First-principles data

BP (F-43m), under (111)[11-2] shear, all other stress components relaxed by HSE06 on r2SCAN geometries (remark: on a coarse k-mesh that may miss the band edges) -> energy gap E_g at the strain of maximum r2SCAN stress 0.00 eV
AlN (P63mc), (10-10) cleavage through a layer of substitutional Bi on N sites, wurtzite, 1.62 Bi atoms/nm² (1 per 4 primitive surface cells), charge-neutral supercell, cleavage across an interlayer spacing of 1.79 Å, both faces terminated by Al and N, Bi in the bulk before cleavage by r²SCAN (remark: on a k-mesh that may miss the band edges) -> theoretical bandgap with any defect states taken into account 2.81 eV
InP (F-43m), cleavage fracture on (100) planes, cleaved between atomic layers 1.48 Å apart, one surface P-terminated and the other In-terminated by r²SCAN (remark: on a k-mesh that may miss the band edges) -> theoretical E_g with the two halves rigidly pulled apart by 1.05 Å 0.00 eV, theoretical E_g with the two halves rigidly pulled apart by 1.4 Å 0.00 eV, theoretical E_g with the two halves rigidly pulled apart by 1.9 Å 0.00 eV, theoretical E_g with the two halves rigidly pulled apart by 2.6 Å 0.00 eV, theoretical E_g with the two halves rigidly pulled apart by 3.6 Å 0.00 eV
Ge (Fd-3m), ordered alloy with Be on 1 of 16 Ge sites, neutral Ge15Be cell of symmetry F-43m, in shear on (111) along [11-2], other stresses relaxed by r²SCAN (remark: on a k-mesh that may miss the band edges) -> theoretical HOMO–LUMO gap under 0% shear strain (zero if the impurity introduces free carriers) 0.00 eV, theoretical HOMO–LUMO gap under 1.4% shear strain (zero if the impurity introduces free carriers) 0.00 eV, theoretical HOMO–LUMO gap under 3.5% shear strain (zero if the impurity introduces free carriers) 0.00 eV, theoretical HOMO–LUMO gap under 7% shear strain (zero if the impurity introduces free carriers) 0.00 eV, theoretical HOMO–LUMO gap under 10.5% shear strain (zero if the impurity introduces free carriers) 0.00 eV, theoretical HOMO–LUMO gap under 14% shear strain (zero if the impurity introduces free carriers) 0.00 eV
GaAs (F-43m), under (111)[1-10] shear, all other stress components relaxed by r²SCAN (remark: on a k-mesh that may miss the band edges) -> theoretical bandgap under a shear strain of 0% 0.91 eV, theoretical bandgap under a shear strain of 1.4% 0.86 eV, theoretical bandgap under a shear strain of 3.5% 0.79 eV, theoretical bandgap under a shear strain of 7% 0.66 eV, theoretical bandgap under a shear strain of 10.5% 0.54 eV, theoretical bandgap under a shear strain of 14% 0.33 eV